First-principles data

[DD-r2SCANH with spin-orbit coupling] Ga3W2Mo2Se11 (C2, no. 5): excess of the least direct gap over the band gap by DD-r2SCANH = 0.08 eV
[hybrid DFT (HSE06)] Zr2Ru4SnGe (R-3m, no. 166): calculated least direct gap = 0.55 eV
[DFT (r2SCAN)] Ti2MoCu (P4/mmm): magnetic moment = 0.00 μB/atom
[r2SCAN+rVV10] Pb3BiTe2 (I4/mmm, no. 139): density = 8.88 g/cm³, energy above competing phases = 52 meV/atom, cohesive energy = 3.09 eV/atom, states at Fermi level = 0.31 per eV per atom
[HSE06+D3] K2O (P-3m1, no. 164): magnetic moment = 0.00 μB/atom
[r2SCAN+U] Ca2La2TaNbV2O12 (Pc, no. 7): magnetic moment = 0.00 μB/atom
[DFT (r2SCAN)] ZrCr2 (I41/amd, no. 141), (310) surface: surface energy = 2.07 J/m2
[DFT (r2SCAN)] D023 MgAg3 (I4/mmm, no. 139), spin-orbit: if heavy: phonon-limited resistivity at 300 K along the best direction in r2SCAN, with any correction for spin-orbit coupling = 3.09 μΩ cm, ratio of the highest to the lowest resistivity by direction in r2SCAN, with any correction for spin-orbit coupling = 1.74, phonon-limited resistivity at 77 K by Ziman's formula in r2SCAN, with any correction for spin-orbit coupling = 0.68 μΩ cm, rise of the phonon-limited resistivity with temperature at 300 K in r2SCAN, with any correction for spin-orbit coupling = 0.351 % per K, Drude lifetime of the electrons at 300 K = 23.7 fs, plasma energy in r2SCAN = 7.57 eV
[DFT (r2SCAN)] Ta2VMn3 (P-3m1, no. 164): density = 11.98 g/cm³, energy above competing phases = 73 meV/atom, cohesive energy = 5.13 eV/atom, states at Fermi level = 0.24 per eV per atom
[phonons at Γ and the response to a field (r2SCAN+rVV10)] Te8S (C2, no. 5), temperature: 900, bands: hse06, carriers: electrons, doping: 19: static permittivity, as AMSET was given it = 36.8, polar phonon's effective energy = 13 meV
[AMSET without the carriers' screening of phonons (r2SCAN's bands fitted to HSE06's, with spin-orbit coupling)] Mg3Sb2 (P-3m1, no. 164), temperature: 900, bands: hse06, carriers: holes, doping: 19: Seebeck coefficient with 10¹⁹ holes per cm³ at 900 K by AMSET = 204 μV/K, peak power factor with holes at 900 K by AMSET = 7.7 μW/(cm K²), peak power factor with holes at 900 K by AMSET along the best axis = 10.3 μW/(cm K²), ratio of the best axis's peak power factor with holes at 900 K by AMSET to the worst axis's at that doping = 2.4, peak figure of merit with holes at 900 K for an assumed lattice = 0.42
[DFT (r2SCAN)] ScTi2Ru3 (P-3m1): density = 8.20 g/cm³, energy above competing phases = 15 meV/atom, cohesive energy = 6.13 eV/atom, states at Fermi level = 0.29 per eV per atom
[r2SCAN, of the electrons alone, at long wavelengths] Pb4MgS5 (R-3m): birefringence = 0.043, refractive index = 3.361
[DFT (r2SCAN)] HfSn3O8 (Pmmm, no. 47): density = 7.50 g/cm³, cohesive energy = 5.58 eV/atom
[r2SCAN+rVV10] Zn3Te2Se (Cc, no. 9): magnetic moment = 0.00 μB/atom
[DFT (r2SCAN)] CuRe2O6 (Immm, no. 71): volume = 11.2 Å³/atom
[DFT (r2SCAN)] HfP2O6 (P21): static dielectric constant = 7.7
[r2SCAN+rVV10] La8GeSb5 (I-4): formation energy = -1.27 eV/atom
[r2SCAN+rVV10] Sr2ErNbO6 (C2/m), no spin (remark: 4f levels left out): calculated least direct gap = 3.84 eV
[r2SCAN+U] CoFe3Rh8O16 (Cm, no. 8): magnetic moment = 0.04 μB/atom
[DFT (r2SCAN)] PtPb (P63/mmc, no. 194), (10-10) surface: surface energy = 0.73 J/m2
[DFT (r2SCAN)] LaNiRuP2 (I-4m2, no. 119): bulk modulus = 118 GPa
[r2SCAN+rVV10] Th3Sn2S3 (I4/mmm), (112) surface: work function = 3.21 eV
[r2SCAN+rVV10] Pt3AuIn7Sn (R3m, no. 160): magnetic moment = 0.00 μB/atom